the study of adsorption in HSE06 (starting from r2SCAN's structures) predicts that a PdCu6(10-17) slab (R-3m) has an adsorption energy of H by HSE06 of -0.32 eV, an adsorption energy of CO by HSE06 of -1.197 eV and an adsorption energy of H less that of CO by HSE06 of 0.88 eV.
G0W0 from HSE06 with spin-orbit coupling predicts that AgBiF4 (P4/mmm) (start: HSE06) has a computed band gap of 5.0 eV.
DFT-r2SCAN gives YTi2Ga4 (I4/mmm) a largest atomic moment of 0.76 μB, a magnetisation of 0.00 T, a size of the spin polarisation at Fermi level of 0.00 % and a lead of parallel spins over the best other order of -14 meV per magnetic atom.
DFT-r2SCAN gives the (001) surface of Pb2MgO3 (Pnma) a surface energy of 0.3 J/m².